DFT results

* bare Cu(111) surface, reaction [C8H17O3P]H* + Hf(NMe2)4 → [C8H17O3P]Hf(NMe2)3* + HNMe2 (Hf(NMe2)4 = tetrakis(dimethylamido)hafnium) at a full inhibitor layer of octylphosphonic acid (bound by OctPO3H2 → PC8H18O3* + ½ H2; 5.4 per nm²), lateral cell area 1.48 nm², under 10 Pa of gas: transition-state theory on rev-vdW-DF2//r²SCAN+rVV10 (remark: not checked against measurements; from a constrained structure, not a true saddle; with estimated vibrations) log10 of the rate constant from the adsorbed state in s⁻¹ at 250 °C -84.0